Within VASP (HSE06 single points, Freysoldt), threefold N beside Si in polar HfO2 at Δμ(O) = −1.8 eV is found to have an ionic relaxation energy for the first excess electron of 1.53 eV, an optical trap depth E_opt for the first electron of 2.31 eV and an effective electron correlation energy U of 0.424 eV.

Within VASP (HSE06 single points, Freysoldt), a vacancy on a four-coordinated site in Y2O3 for Δμ(O) = −4 eV is found to have an ionic relaxation energy for the first excess electron of 0.970 eV, an optical trap depth E_opt for the first electron of 3.68 eV and an E_binding of 0.000 eV.